DFT results

At the PBEsol ΔSCF on r2SCAN+rVV10 geometries level, a surface Ru atom (bonded to H, 6 Al and 4 Ru, and to C and Pt of the adsorbate; 0.2 Å above the adsorbate-free surface's top heavy atom) beside reacted Pt(MeCp)Me3 (split into C8H12Pt (on Al and Ru), CH3 (on Al and Ru) and H (on Ru)) on bare RuAl (110) substrate (coverage 1.00 per nm²) (remark: its lab check passed, but had no case like this; other products may be lower) shows a core-level Ru 3d5/2 binding-energy shift (relative to the substrate's own line) of 0.55 eV.